First-principles data

compound; space group; system; theory; remark; electron affinity χ [eV]
TiMn2O6; P-31m; (10-10) surface, 12.4 Å film; r2SCAN; not the ground state; 5.41
AgZnVO₄; #82; (100) surface plane, 7.6-Å-thick slab; HISS; -; 3.96
CsKPdH₂; #107; (110) surface plane, 9.0-Å-thick slab; HLE17; -; 1.56
Mg₂TaN₃; -; (100) slab, approximately 10 Å in thickness, {11-20}-oriented in the parent hexagonal frame, cadmium in place of the outermost magnesium; r2SCAN; -; 3.17
MgHgZnS₃; #44; (010) surface plane, 8.0-Å-thick slab; HSEsol; -; 3.93
Rb2NaIrBr6; P-3m1; (10-10) surface, 12.7 Å film; HLE17; -; 4.29
Hf₂Ni₂GaBi; #122; (010) surface plane, 8.5-Å-thick slab; r²SCAN+rVV10; -; 4.09
NiBi2F8; -; Hf substituting for Bi in a sheet, 1 in 6; HISS; not the ground state; 3.53